Calculations on a neutral lithium vacancy in HLi (R-3m) ((111) biaxial strain ε = -2.4%, 54-atom cell, H-rich limit) with MACE-MPA-0+D3(BJ) (machine-learned potential) yield a formation energy E_f of 0.46 eV. Calculations on a neutral antimony self-interstitial in Ga5InP5Sb (P3m1) (vs. pure elements, 36 atoms/cell) with PBEsol+D3 (remark: doubtful: it includes the strain energy of another functional's geometry) yield a formation energy E_f of 3.15 eV.